Calculated properties

[r²SCAN] YB2C2 (Pbam), (011)-oriented surface: vacuum work function = 3.47 eV